Q: What does r2SCAN+rVV10//rev-vdW-DF2 give for the reaction RuCp2* → Ru(Cp)* + (Cp)* on Ru(0001) precovered with 5.0 O per nm² (supercell area of 1.59 nm²) (remark: the same calculation in rev-vdW-DF2 missed its lab check on clean surfaces' barriers; DFT didn't follow the whole path)?
A: The E_a from the adsorbed reactant is 1.44 eV and the transition-state energy referenced to the vapor-phase reactant is 0.13 eV.